Computed values

Q: What does PET-OMat-S (machine-learned potential) give for Ca2C [Fm-3m]?
A: The heat of formation is 0.30 eV per atom.

Task: estimate the PBEsol+D3(BJ) result for ordered Mg0.8Zn0.2O [I4/mmm] (remark: doubtful: it includes the strain energy of another functional's geometry).
Answer: heat of formation -2.77 eV per atom

Q: What does DFT (PBEsol) give for CsAgO2 [Pmmm]?
A: The heat of formation is -0.64 eV per atom.

Q: What does WC give for RbMg4P2Bi [P4/mmm] (remark: doubtful: it includes the strain energy of another functional's geometry)?
A: The heat of formation is -0.50 eV per atom.